Calculated properties

At the r2SCAN level, Ir<sub>2</sub>CoGa in Fm-3m, cubic shows an Ir local moment of 0.33 Bohr magnetons and a Co local moment of 2.07 Bohr magnetons.

At the r2SCAN level, AgGa6 in P4/mmm shows a calculated E<sub>gap</sub> of 0.00 eV.

According to r2SCAN, HfPtCu in Cmcm has an optical dielectric constant (real part, 633 nm) of -2.9 and an imaginary relative permittivity (2nk) at 633 nm of 14.

At the r2SCAN level, PbDyCuSe3 in Pnma shows a volume per atom of 24.3 Å³/atom.

According to r2SCAN, La<sub>8</sub>RhZn<sub>2</sub> in C2/m, monoclinic has an unscreened Drude plasma frequency ħω_p of 2.29 eV, a minimum unscreened ħω_p over polarizations of 2.03 eV, a ħω of the lowest plasmon of 10.60 eV, a plasmonic quality factor −ε<sub>1</sub>/ε<sub>2</sub> at 633 nm of 0.43, a solar absorptance α<sub>s</sub> (opaque) of 35 % and a VLT (10 nm film) of 20 %.

According to r2SCAN, MgZn<sub>13</sub> in Fm-3c, cubic has a spectral reflectance R(λ) at 450 nm of 78 %, a spectral reflectance R(λ) at 550 nm of 80 %, a spectral reflectance R(λ) at 633 nm of 77 % and a spectral reflectance R(λ) at 650 nm of 76 %.

At the r2SCAN level, VFe<sub>4</sub>Ir<sub>15</sub> in P4/mmm, tetragonal shows a DOS at the Fermi level (SOC included) of 0.88 per eV per atom and a cohesive energy per atom with spin-orbit coupling (SOC) of 6.13 eV/atom.

According to r2SCAN, Sc5HfAg4 in P4/mmm has an optical dielectric constant (real part, 633 nm) of -2.8 and an imaginary relative permittivity (2nk) at 633 nm of 8.7.

At the r2SCAN level, La<sub>2</sub>Fe<sub>3</sub>Co in R-3m, rhombohedral (remark: metallic, and in good metals electrons carry most of the heat) shows a B/G of 2.91, a compressional wave velocity of 3.89 km/s, a transverse acoustic velocity of 1.89 km/s, an average elastic wave velocity v<sub>m</sub> of 2.12 km/s, a T<sub>Debye</sub> of 242 K and a glass limit of κ<sub>lat</sub> of 0.63 W m-1 K-1.

At the r2SCAN level, LiHoGe in P-62m shows a closest Li–Ge contact distance of 2.67 Å and a closest Ho–Ge contact distance of 2.97 Å.

At the r2SCAN level, CrCo2ZnC in P4/mmm shows a Cr local moment of 1.90 Bohr magnetons, a Co local moment of 1.15 Bohr magnetons, a Zn local moment of -0.06 Bohr magnetons and a C local moment of -0.11 Bohr magnetons.

At the r²SCAN+rVV10 level, RbIBr<sub>4</sub> in C2/c, monoclinic shows a calculated E<sub>gap</sub> of 2.12 eV.

At the r2SCAN level, Rh<sub>3</sub>IrCu in P-1, triclinic shows an interband imaginary permittivity ε″ at 3 eV of 16 and an interband imaginary permittivity ε″ at 5 eV of 4.8.

At the r²SCAN+rVV10 shifted to the HSE06 gap level, YZn3Sb3 in P63/mmc shows a static refractive index n(0) of 4.04, an ion-clamped dielectric constant of 16.3, a refractive index at 589 nm of 4.99, a long-wavelength birefringence of 0.132, a birefringence value (Δn) at λ = 589 nm of 0.250 and an optical absorption edge at 1 μm⁻¹ (direct transitions only) of 1.06 eV.

According to r²SCAN+rVV10, KCuGa<sub>2</sub>Cl<sub>8</sub> in P-3, trigonal has a 4p-projected electron count per Ga site in the occupied bands of 1.3, a 3p-projected electron count per Cl site in the occupied bands of 5.4 and a normalized first moment of the occupied Cl 3p projected density of states about the VBM of -4.01 eV.

According to r²SCAN+U, Bi<sub>2</sub>NiTiO<sub>6</sub> in R3, rhombohedral has a 3d-projected electron count per Ti site in the occupied bands of 1.9, a normalized first moment of the occupied Ti 3d projected density of states about the VBM of -3.42 eV, a 2p-projected electron count per O site in the occupied bands of 5.0 and a normalized first moment of the occupied O 2p projected density of states about the VBM of -2.75 eV.

At the r2SCAN level, Zr3Ru in Immm shows a 4d-projected electron count per Zr site in the occupied bands of 3.0, a mean energy of the filled zirconium 4d states measured from the Fermi level of -1.88 eV, a 4d-projected electron count per Ru site in the occupied bands of 7.4 and a mean energy of the filled ruthenium 4d states measured from the Fermi level of -2.61 eV.

At the r2SCAN level, CaScCu<sub>2</sub> in P4/mmm, tetragonal shows a spectral extent of optical hyperbolicity of 0.00 eV and an average interband ε₂ between 800 and 2500 nm of 24.

According to r2SCAN, YTa2Fe9 in R-3m has a shear modulus of 95.2 GPa, an E-modulus of 239 GPa, a Poisson's coefficient ν of 0.26, a density of 9.52 g/cm3, an inverse volume compressibility of 165 GPa and an elastic anisotropy (universal index) of 0.11.

At the r2SCAN level, CeIr<sub>2</sub>Sn<sub>2</sub> in P4/nmm, tetragonal shows a bulk elastic modulus of 135 GPa.

At the r2SCAN level, Au<sub>4</sub>Ga in Cmmm, orthorhombic shows an average interband ε₂ between 800 and 2500 nm of 40.

According to r2SCAN, WNi3Rh4 in Pmma has a spontaneous magnetization of 0.30 T and a spin polarization at the Fermi level of -40 %.

According to r²SCAN+rVV10, UP2S7 in Fddd has a formation energy from the elements of -0.75 eV/atom.

At the r²SCAN+U level, V<sub>3</sub>O<sub>2</sub>F<sub>6</sub> in P-1, triclinic shows a mean V Bader volume of 7.7 Å³, a mean O Bader volume of 13.8 Å³ and a mean F Bader volume of 13.3 Å³.